{"compound": "a-HfO2 (6.7 OH/nm²)", "system": "tetrakis(dimethylamido)hafnium adsorbed on a full inhibitor layer of trimethoxy(phenyl)silane (bound by SiPh(OMe)3 + H* → SiC8H11O2* + CH4O; 2.5 per nm²), less one molecule per cell,, cell footprint 1.19 nm², gas pressure set to 10 Pa", "method": "transition-state theory on rev-vdW-DF2//r²SCAN+rVV10", "remark": "not checked against measurements; one patch of a glass that a learned potential made; the reference layer relaxed to a lower form; with estimated vibrations", "log10 of the equilibrium site occupancy (fraction of sites) by the intact molecule at 250 °C, neglecting reactions": -8.2}
{"compound": "4H-carborundum", "system": "nearest-neighbor O_C–C_Si pair, lowest-energy configuration for each charge state", "method": "r2SCAN", "remark": "not checked against measurements", "lowest principal elastic dipole moment at charge 0 (positive sign: defect expands the lattice) [eV]": -19.6, "second-largest principal component of the elastic dipole tensor for charge state 0 (positive if the defect expands the lattice) [eV]": -18.2, "P1 in the 0 charge state (elastic dipole principal values ordered P1 ≥ P2 ≥ P3, positive for dilatation of the crystal) [eV]": 5.6}